Simulation summary

At the DFT-r2SCAN level, Ti2Th2La2TlKO12 in Pmma shows a magnetic moment of 0.00 μB per atom.